vdW-DF-cx run on Sn5S2SeTe2 (space group I4mm, no. 107), pressurized to 2 GPa finished: calculated band gap = 0.00 eV
PBEsol+DMFT run on Fe2RuAl3 (space group P4/mmm, no. 123) finished: calculated band gap = 0.00 eV
AM05 run on NbNi2Al (space group P4/mmm, no. 123), constrained to the NbPd2Al lattice finished: calculated band gap = 0.00 eV; vs experiment: unstrained NbNi2Al (Heusler, Fm-3m): band gap = 0 eV (a metal, no gap)
mBEEF run on MgPb3TeS2Se (space group P1, no. 1), pressurized to 0.5 GPa finished: calculated band gap = 0.95 eV
PBEsol+DMFT run on MgLa2CoO6 (space group R-3, no. 148), +0.8% [0001] uniaxial strain finished: calculated band gap = 0.70 eV
hybrid DFT (HSE06) run on CsRb3S2 (space group P-4m2) finished: calculated band gap = 2.79 eV
evGW0@PBEsol run on Mg2Zn3Se5 (space group Imm2, no. 44) finished: calculated band gap = 3.02 eV
DFT (LDA) run on Tl2MgBr2Cl2 (space group I4/mmm, no. 139) finished: calculated band gap = 3.24 eV
hybrid DFT (HSE06) run on Au3Cu7 (space group C2/m, no. 12), -1.2% [100] uniaxial strain finished: calculated band gap = 0.00 eV
hybrid DFT (HSE06) run on Sc4Co2NiZn (space group R-3m, no. 166), uniaxial ε_[1-100] = +4.5%, ε⊥ = 0 finished: calculated band gap = 0.00 eV
B3PW91 run on CsH3Cu2S2O10 (space group C2/m, no. 12) (remark: doubtful: the k-points may have missed a band edge, or a crossing of bands) finished: calculated band gap = 0.94 eV
hybrid DFT (HSE06) run on RuCo2NiAl2 (space group P3m1, no. 156) finished: calculated band gap = 0.00 eV
DFT-PBEsol run on K4PdP2 (space group R-3m, no. 166) finished: calculated band gap = 0.00 eV
hybrid DFT (HSE06) run on H4Hg2N2BrCl (space group Pmm2, no. 25), +2.4% (001) biaxial strain finished: calculated band gap = 3.40 eV
rev-vdW-DF2 run on HfZr3S8 (space group C2/m, no. 12), shear strain of +1.8% between the [010] and [100] directions finished: calculated band gap = 0.73 eV
rev-vdW-DF2 run on TiSe3 (space group Cmcm), +2.4% biaxial strain in the (010) plane, other dimensions held finished: calculated band gap = 0.00 eV